Calculated properties

Calculations on a Sb atom (in C4H12N2Sb; bonded to 2 N, and to O of the surface) of the adsorbed product of the step O-H* + Sb(NMe2)3 → O-Sb(NMe2)2* + HNMe2 on silanol-terminated SiO2 (α-cristobalite, (101) face) with 4.9 single ≡Si–OH sites per nm² (adsorbed at a surface density of 0.61 × 10¹⁴ per cm²) with HSE06 ΔSCF on r²SCAN+rVV10 geometries (remark: its lab check passed, but had no case like this; its calibration, in a metal, may not carry over; the product may have lower forms; less sure, as electrons probably drifted into a level that the hole pulls down) yield a core-level Sb 3d5/2 binding energy (from the vacuum level of the adsorbate-free surface, calibrated to one measured line) of 535.79 eV.